Calculated properties

GAM gives the (010) face of Fe₃B₄ (Immm) (4.4 Å slab) a work function Φ of 5.03 eV.